First-principles data

* B-O5Ta2, chromium substituting for tantalum (CrTa): r2SCAN with HSE06 band edges (remark: less sure for a partly filled d or f shell; the host's gap is unsure; this method missed its lab check) (+/0) CTL above the VBM 1.59 eV, (+/0) CTL below the CBM 3.15 eV
* acid dissociation [In(C5H7O2)(H2O)4]²⁺ ⇌ [In(C5H7O2)(OH)(H2O)3]⁺ + H⁺ in water, ligand, in any protonation state: acetylacetonate: ωB97M-V/C-PCM//B3LYP-D4 with no outer waters and a literature proton hydration energy (remark: the same calculation in ωB97M-V/SMD missed its lab check; a structure keeps a stray imaginary mode) acid dissociation constant (pKa) at 25 °C -5.1
* InGaZnO4 (amorphous, low density, 5.53 g/cm³), Ga atom (bonded to 5 O; 2.85 Å from the defect) at interstitial H (charge -1; as a hydroxyl; nearest metals Zn at 2.6 Å, In at 2.8 Å, Ga at 2.9 Å, Ga at 2.9 Å and In at 3.1 Å): HSE06 on r2SCAN geometries (remark: such values missed their lab check; a learned potential made the glass; it may ionize in a larger cell; metals trap two of the electrons, and in HSE06 such forms are almost never as stable as charge +1) ⁷¹Ga quadrupole coupling constant (C_Q) -16.6 MHz
* one Fe atom on free-standing single-layer 1H-MoS2 with a lone substitutional Nb on one Mo position: RPBE on r2SCAN+rVV10 geometries (remark: the same calculation in r2SCAN+rVV10 missed its lab check; the path crosses beside the opening) energy at the penetration transition state, referenced to the free atom -0.04 eV, saddle-point energy for permeation through the sheet, relative to an adatom on the pristine sheet 1.53 eV
* SiHCl adsorbate on PtSi(011) with Si termination, indexed with axes b < a < c: RPBE//rev-vdW-DF2 (remark: the same calculation in rev-vdW-DF2 missed its lab check) formation energy taking SiH4(g), HCl(g) and H2(g) as reference states -0.83 eV
* the gas-phase dissociative electron attachment e⁻ + Pd(OH)2 → Pd(OH)⁻ + OH: ωB97M-V//ωB97X-D3(BJ) (remark: not checked against measurements) 0 K thermochemical threshold energy 1.14 eV
* dissociative ionization of gaseous AsOBr3 by electron impact to give rearranged AsOBr2⁺, neutral Br and 2 outgoing electrons: B2GP-PLYP-D3(BJ)//ωB97X-D3(BJ) (remark: not checked against measurements) 0 K thermochemical threshold energy 11.22 eV
* cubic Pt (No. 225), free-standing (110) slab, 3.05 nm thick,, thickness 22 ML, temperature 300 K, current direction [001]: RPBE on rescaled PBEsol geometries (remark: not checked against measurements) ballistic conductance per unit width 63.8 G₀/nm, ballistic conductance normalised to cross-sectional area 1.59 ×10¹⁵ S/m², per-area ballistic conductance ratio (G/A)/(G/A)_bulk 0.773, conductivity relative to bulk at the same constant relaxation time 0.576
* clean Ir(111), surface Ir atom (bonded to 9 Ir, and to S of the adsorbate; 0.1 Å above the adsorbate-free surface's top heavy atom) beside intact adsorbed EtSH, coverage 0.98 × 10¹⁴ cm⁻²: r2SCAN+rVV10 minimum Ir–Ir bond length 2.73 angstrom, maximum bond distance r_max(Ir–Ir) 2.77 angstrom, Ir–S(ads) bond length 2.31 angstrom
* gas-phase dissociative ionization e⁻ + HfCl(OMe)3 → Hf(OMe)3⁺ + Cl + 2 e⁻: ωB97M-V//ωB97X-D3(BJ) (remark: not checked against measurements) 0 K thermochemical threshold energy 11.38 eV
* surface reaction CHNC(CH3)NC(ads) + O(ads) → CNC(CH3)NC(ads) + OH(ads) on Ni(111): optB88-vdW//rev-vdW-DF2 (remark: the same calculation in rev-vdW-DF2 missed its lab check) ΔE‡ from the separately adsorbed reactants 1.10 eV
* amorphous Ga-Zn-O with Ga:Zn = 1:1, Ga atom (neighbours O at 1.83, 1.84 and 1.96 Å; nearest metal Zn at 3.02 Å; 1.87 Å from the defect) with the most spin in its sphere at an O vacancy (charge +1; the missing O was bonded to 2 Ga and 1 Zn; nearest metals Ga at 1.9 Å, Zn at 1.9 Å, Ga at 2.5 Å, Zn at 3.0 Å and Ga at 3.4 Å): r2SCAN (remark: not checked against measurements; a learned potential made the glass; this method's Ga and In couplings were 30 to 70% too small in two measured radicals; the isotropic part lacks core polarization; this form is never the stable one in HSE06) A_iso(⁶⁹Ga) 1727 MHz, ⁶⁹Ga hyperfine tensor principal component with the smallest absolute value 1660 MHz, ⁶⁹Ga hyperfine tensor eigenvalue of second-largest magnitude 1664 MHz, largest-magnitude principal component of the gallium-69 hyperfine interaction 1858 MHz
* AlN, titanium substituting for aluminum (TiAl), lowest-energy configuration for each charge state: HSE06 (remark: not checked against measurements) CTL (0/-1) referenced to the valence band edge, cell volume changed hydrostatically by -1.5% 4.983 eV, CTL (0/-1) referenced to the valence band edge, cell volume changed hydrostatically by +1.5% 4.883 eV, Fermi level above EV at which the stable charge state changes between 0 and -1, with -2% biaxial strain in the (001) plane 5.263 eV, Fermi level above EV at which the stable charge state changes between 0 and -1, with +2% biaxial strain in the (001) plane 4.595 eV, ε(0/-1) − E_VBM for the lowest-energy orientation under [100] uniaxial stress at -1% strain 5.009 eV, ε(0/-1) − E_VBM for the lowest-energy orientation under [100] uniaxial stress at +1% strain 4.879 eV
* reaction of HCl with Si(OSiH3)2(OH)–OSiH3 (model compound for SiO2) that cleaves the Si–O linkage in aqueous solution, direct mechanism with no adduct intermediate, 3 additional explicit waters, preformed etchant complex at 1 mol/L: ωB97M-V/SMD//B3LYP-D4 (remark: this method missed its lab check) free energy of activation ΔG_act (25 °C, max. rise from reactants or any prior minimum) 87.1 kJ mol⁻¹, lg(k/s⁻¹) per bond from Eyring theory at 25 °C and c(preassociated etchant) = 1 mol/L -2.5
* transition state of the gas-phase reaction RuO4 + Si(CH3)(OSiH3)3 → RuO3(OSi(OSiH3)3)(CH3), singlet path; second reactant: a molecular model of a methyl; surface modeled: a low-k organosilicate: ωB97X-D3(BJ) (remark: spin-contaminated) abs(ν_imag) 373 cm^-1, net Hirshfeld charge on the first reactant moiety 0.11 e, magnitude of the net spin population on the first reactant's atoms 0.11
* amorphous SiO2 surface bearing 4.1 OH groups per nm², reaction Ru(tmm)(CO)3 → Ru(tmm)(CO)2* + CO (Ru(tmm)(CO)3 = tricarbonyl(trimethylenemethane)ruthenium) at a full inhibitor layer of butyl(dimethylamino)dimethylsilane (bound by SiMe2(nBu)(NMe2) + H* → SiC6H15* + C2H7N; 2.1 per nm²), less one molecule per cell,, 1.45 nm² supercell: ωB97M-V//r2SCAN+rVV10 (remark: not checked against measurements; one patch of a glass that a learned potential made; the slab has a lower form) TS energy relative to separated reactants 1.06 eV, activation barrier from the adsorbed state 1.80 eV, ΔE‡ shift of the TS level by the inhibitor (inhibited − uninhibited, best site on each) 0.22 eV, reaction energy before product desorption, relative to the separated reactants 0.56 eV, E(separated products) − E(separated reactants) 0.75 eV
* Ru(0001)-(2×2) with 0.25 ML of O in hcp sites, Cl atom (bonded to Ta, and to Ru of the surface; one of 2 alike) of intact adsorbed TaCl5, coverage 0.99 × 10¹⁴ cm⁻²: PBEsol ΔSCF on r2SCAN+rVV10 geometries (remark: its lab check passed, but had no case like this) Cl 2p3/2 XPS peak position on a Fermi-referenced binding-energy scale calibrated with one measured line 198.84 eV
* a regular Hf-O bond near the interface of amorphous HfO2 on amorphous In2O3, 2.0 Å into the amorphous HfO2 from interface 1, total charge 0, reaction: among the atoms of Hf-O + HF, a step that breaks O-H and forms O-H: r2SCAN+rVV10 (remark: one path at one site in one model; not checked against measurements) EIS relative to neutral site + HF(g) -1.31 eV, EFS − E(site⁰) − E(HF, gas) -0.80 eV
* the gas-phase ligand exchange NbF5 + Al(CH3)2Cl → NbClF4 + Al(CH3)2F: ωB97M-V//ωB97X-D3(BJ) (remark: not checked against measurements) reaction enthalpy ΔHr (298 K) 8.2 kJ mol⁻¹, ΔrG(100 °C, 1 bar) 4.4 kJ mol⁻¹, ΔrG(200 °C, 1 bar) 3.4 kJ mol⁻¹, ΔrG(300 °C, 1 bar) 2.5 kJ mol⁻¹, ΔrG(400 °C, 1 bar) 1.6 kJ mol⁻¹
* MoO(C2H4)F3 adsorbed on Mo(110): rev-vdW-DF2 (remark: this method missed its lab check) formation energy E_f with respect to solid molybdenum and gaseous CH4, HF, H2O and H2 -3.11 eV
* 4H-SiC(000-1) with single-bilayer steps and hydrogen passivation everywhere but the reaction site, reaction F* + H* → HF(g) (recombinative desorption) at an atom of a step's edge and the lower terrace's nearest (Si-F and C-H), 2.62 nm² surface cell: transition-state theory on RPBE//r2SCAN+rVV10 (remark: r2SCAN+rVV10 missed its lab check on barriers; a state with two lone dangling bonds may have a lower, spin-polarized form; the products lie above the transition state; the saddle may be that of another motion) log₁₀ of the first-order rate constant for barrier crossing at 1100 °C, in s⁻¹ -2.5, log₁₀ of the first-order rate constant for barrier crossing at 1350 °C, in s⁻¹ 0.1, log₁₀ of the first-order rate constant for barrier crossing at 1600 °C, in s⁻¹ 2.0
* HfAuGa (P-6m2), r2SCAN structure: PBEsol G/A (ballistic) across (0001) 0.228 ×10¹⁵ S/m², G/A (ballistic) across (10-10) 0.214 ×10¹⁵ S/m², G/A (ballistic) across (11-20) 0.216 ×10¹⁵ S/m², G/A (ballistic) across (10-11) 0.226 ×10¹⁵ S/m²
* an isolated pair of neutral Sn and Ta atoms, lowest electronic state found, relative to the separate atoms: scalar-relativistic PBE0 (remark: not checked against measurements; lacks spin-orbit coupling, which matters here) potential energy of interaction with the atoms 1.8 Å apart 8.555 eV, potential energy of interaction with the atoms 2 Å apart 2.168 eV, potential energy of interaction with the atoms 2.2 Å apart -0.774 eV, potential energy of interaction with the atoms 2.4 Å apart -1.940 eV
* amorphous Ga-Zn oxide (Ga:Zn = 1:5), H atom (of a hydroxyl; nearest O at 0.975 and 2.07 Å; its O has Zn at 2.05 Å (which has 4 O), Zn at 2.06 Å (3 O), Zn at 2.22 Å (4 O)) at an O vacancy holding two H (charge +2; as one H on metal and a hydroxyl; the missing O was bonded to 4 Zn; nearest metals Zn at 2.1 Å, Zn at 2.2 Å, Zn at 2.3 Å, Zn at 2.8 Å and Zn at 3.7 Å): LAK on r2SCAN geometries (remark: such values missed their lab check, which had only other elements; a learned potential made the glass) C_Q(²H) 0.267 MHz, ηQ 0.03